DFT results

r2SCAN+rVV10 run on VHBrCl6 [P1] finished: electron occupation of the 3p subshell per chlorine atom = 5.3, VBM-referenced center of mass of the occupied Cl 3p partial DOS = -3.06 eV
DFT-r2SCAN run on cubic Ce3Ni6Si2 [Im-3m] finished: electron occupation of the 5d subshell per cerium atom = 2.7, band center ε_5d − E_F of occupied Ce states = -2.63 eV, electron occupation of the 4f subshell per cerium atom = 1.1, band center ε_4f − E_F of occupied Ce states = -0.86 eV, electron occupation of the 3d subshell per nickel atom = 8.8, band center ε_3d − E_F of occupied Ni states = -2.17 eV
DFT-r2SCAN run on orthorhombic AcCdSi [Imma] finished: electron occupation of the 6d subshell per actinium atom = 2.6, band center ε_6d − E_F of occupied Ac states = -2.29 eV, electron occupation of the 5f subshell per actinium atom = 0.4, band center ε_5f − E_F of occupied Ac states = -2.84 eV, electron occupation of the 4d subshell per cadmium atom = 9.9, band center ε_4d − E_F of occupied Cd states = -9.21 eV
r2SCAN+rVV10 run on monoclinic SnSbP [Cm] finished: electron occupation of the 5p subshell per antimony atom = 3.1, band center ε_5p − E_F of occupied Sb states = -3.46 eV, electron occupation of the 3p subshell per phosphorus atom = 3.5, band center ε_3p − E_F of occupied P states = -4.46 eV
DFT-r2SCAN run on orthorhombic La2Pt3Zn [Fmmm] finished: electron occupation of the 5d subshell per lanthanum atom = 2.1, band center ε_5d − E_F of occupied La states = -3.00 eV, electron occupation of the 4f subshell per lanthanum atom = 0.2, band center ε_4f − E_F of occupied La states = -2.37 eV, electron occupation of the 5d subshell per platinum atom = 9.1, band center ε_5d − E_F of occupied Pt states = -3.20 eV
DFT-r2SCAN run on rhombohedral ordered Mg1.5Zn3.5Al [R-3m] finished: electron occupation of the 3d subshell per zinc atom = 10, band center ε_3d − E_F of occupied Zn states = -8.13 eV, electron occupation of the 3p subshell per aluminum atom = 3.2, band center ε_3p − E_F of occupied Al states = -4.13 eV
r2SCAN+rVV10 run on orthorhombic K2TeCl5 [Cmcm] finished: electron occupation of the 3p subshell per potassium atom = 6.0, band center ε_3p − E_F of occupied K states = -13.91 eV, electron occupation of the 5s subshell per tellurium atom = 1.7, band center ε_5s − E_F of occupied Te states = -11.02 eV, electron occupation of the 5p subshell per tellurium atom = 2.9, electron occupation of the 3p subshell per chlorine atom = 5.5
DFT-r2SCAN run on triclinic ordered Mg2In2.5Ga0.5 [P-1] finished: electron occupation of the 5s subshell per indium atom = 1.4, band center ε_5s − E_F of occupied In states = -5.24 eV, electron occupation of the 5p subshell per indium atom = 2.4, band center ε_5p − E_F of occupied In states = -3.30 eV, electron occupation of the 4s subshell per gallium atom = 1.5, band center ε_4s − E_F of occupied Ga states = -5.50 eV
r2SCAN+rVV10 run on monoclinic BaInGe2Se6 [C2/c] finished: electron occupation of the 5p subshell per barium atom = 6.0, band center ε_5p − E_F of occupied Ba states = -13.57 eV, electron occupation of the 5s subshell per indium atom = 1.1, band center ε_5s − E_F of occupied In states = -6.66 eV, electron occupation of the 5p subshell per indium atom = 1.6, electron occupation of the 4s subshell per germanium atom = 1.4
DFT-r2SCAN run on hexagonal Y2Ni12As7 [P-6] finished: electron occupation of the 4d subshell per yttrium atom = 2.4, band center ε_4d − E_F of occupied Y states = -3.26 eV, electron occupation of the 3d subshell per nickel atom = 8.9, band center ε_3d − E_F of occupied Ni states = -2.12 eV, electron occupation of the 4s subshell per arsenic atom = 1.6, band center ε_4s − E_F of occupied As states = -12.63 eV
DFT-r2SCAN run on orthorhombic Lu2TiO5 [Pnma] finished: electron occupation of the 2p subshell per oxygen atom = 4.9, VBM-referenced center of mass of the occupied O 2p partial DOS = -2.25 eV
r2SCAN+U run on triclinic Fe2B2O5 [P-1] finished: electron occupation of the 3d subshell per iron atom = 6.2, VBM-referenced center of mass of the occupied Fe 3d partial DOS = -3.48 eV, electron occupation of the 2p subshell per boron atom = 1.1, VBM-referenced center of mass of the occupied B 2p partial DOS = -6.82 eV, electron occupation of the 2p subshell per oxygen atom = 5.1, VBM-referenced center of mass of the occupied O 2p partial DOS = -5.13 eV